{"compound": "K2Pd3Te4", "space_group": "Fmmm", "system": "(001) face, 6.7 Å thick layer", "method": "optB88-vdW", "EA [eV]": 3.21}